crystal	symmetry	case	functional	result
PdIn2	Fm-3m	-	LAK	density of states within about 0.2 eV of the Fermi energy 0.391 states/eV per atom; Fermi-surface average of v<sub>F</sub> 11.63 10⁵ m/s
Ga<sub>2</sub>Ni<sub>3</sub>Mn	P-3m1	+1.5% biaxial strain in the (0001) plane, other dimensions held	HSEsol	density of states within about 0.2 eV of the Fermi energy 0.360 states/eV per atom; spin polarization around the Fermi energy -37.08 %; largest atomic spin magnetic moment 4.153 μB; energy relative to the unstrained structure 6.249 meV per atom; average in-plane stress (tensile positive) 5.601 GPa